r2SCAN+rVV10 run on RP-structured Ba4Ti3O10, stress-free, space group Fmm2, the ideal Ruddlesden-Popper cell's axes a ≤ b (remark: not checked against measurements; the cell is polar, so this may be a frozen ferroelectric's response) finished: ionic polarization calculated from formal charges = 15.8 μC cm⁻²
LDA run on Sr-deficient perovskite SrZrO3 with 1 Sr-site vacancy and 2 Sr-site La per 8 f.u., most stable configuration found, stress-free, Pm symmetry, pseudocubic setting (a ≤ b ≤ c) (remark: not checked against measurements; the cell is polar, so this may be a frozen ferroelectric's response; includes local shifts around the defects) finished: ionic polarization calculated from formal charges = 4.6 μC cm⁻²
LDA run on perovskite SrTiO3 with 2 Nd for Sr and 2 Al for Ti in 8 formula units, one quasi-random cell, stress-free, space group Amm2, pseudocubic axes a ≤ b ≤ c (remark: not checked against measurements; functionals disagree on whether it's polar; the cell is polar, so this may be a frozen ferroelectric's response; omits the quantum motion that keeps real SrTiO3 non-polar; includes local shifts around the defects) finished: ionic polarization calculated from formal charges = 2.3 μC cm⁻²
LDA run on perovskite CaTiO3 supercell of 8 formula units with 1 Ti replaced by W and 1 Ca removed, minimum-energy configuration among those sampled, fully optimized, P1 symmetry, a ≤ b ≤ c in pseudocubic notation (remark: not checked against measurements; the perovskite cell's tilts and polarity may come from its cation order; the cell is polar, so this may be a frozen ferroelectric's response; includes local shifts around the defects) finished: ionic polarization calculated from formal charges = 9.0 μC cm⁻²
GGA-PBEsol run on perovskite CaTiO3 with 2 Nd for Ca and 2 Al for Ti in 8 formula units, one quasi-random cell, stress-free, space group Pm, pseudocubic axes a ≤ b ≤ c (remark: not checked against measurements; the perovskite cell's tilts and polarity may come from its cation order; the cell is polar, so this may be a frozen ferroelectric's response; includes local shifts around the defects) finished: ionic polarization calculated from formal charges = 3.6 μC cm⁻²
r2SCAN+rVV10 run on O-site co-substituted SrZrO3 perovskite (1 N + 1 F, 8-f.u. cell), minimum-energy configuration among those sampled, fully optimized, P1 symmetry, a ≤ b ≤ c in pseudocubic notation (remark: not checked against measurements; the cell is polar, so this may be a frozen ferroelectric's response; includes local shifts around the defects) finished: ionic polarization calculated from formal charges = 1.5 μC cm⁻²
GGA-PBEsol run on Ba-deficient perovskite BaZrO3 with 1 Ba-site vacancy and 2 Ba-site Y per 8 f.u., most stable configuration found, relaxed to zero stress, Pmm2, apc ≤ bpc ≤ cpc (remark: not checked against measurements; the cell is polar, so this may be a frozen ferroelectric's response; includes local shifts around the defects) finished: ionic polarization calculated from formal charges = 20.3 μC cm⁻²
r2SCAN+rVV10 run on Pb-alloyed RP Sr4Ti3O10 (4 Sr → Pb per 2 f.u.), most stable configuration found, zero-stress relaxation, SG P1, axes a ≤ b as in the ideal Ruddlesden-Popper cell (remark: not checked against measurements; the cell is polar, so this may be a frozen ferroelectric's response; its symmetry isn't settled; includes local shifts around the defects) finished: ionic polarization calculated from formal charges = 4.9 μC cm⁻²